Simulation summary

At the EAM (force field) level, Co₄PtNi [P6/mmm, no. 191] (remark: without LO-TO splitting) shows a highest Γ-point phonon frequency of 316 cm⁻¹.
At the HSE06 level, C40 VSi2 [P6222] (+2.25% shear strain between [11-20] and [1-100]) (remark: without LO-TO splitting) shows a highest Γ-point phonon frequency of 451 cm⁻¹.
At the r²SCAN level, CaCu2SiSe4 [I-42m] (remark: without LO-TO splitting) shows a highest Γ-point phonon frequency of 411 cm⁻¹.
At the r²SCAN level, LaCuS₂ [P3m1, no. 156] (remark: without LO-TO splitting) shows a highest Γ-point phonon frequency of 321 cm⁻¹.
At the r²SCAN level, Ga₂Al₂N₃P [Cmm2, no. 35] (remark: without LO-TO splitting) shows a highest Γ-point phonon frequency of 609 cm⁻¹.
At the PET-OMAD-S (machine-learned potential) level, GaBAsSb [Cc, no. 9] (remark: without LO-TO splitting) shows a highest Γ-point phonon frequency of 588 cm⁻¹.
According to r²SCAN, HfTi₃Zn₄ [I4/mmm, no. 139] (remark: without LO-TO splitting) has a highest Γ-point phonon frequency of 282 cm⁻¹.
According to r²SCAN, NaHgBiF₆ [P3, no. 143] (remark: without LO-TO splitting) has a highest Γ-point phonon frequency of 405 cm⁻¹.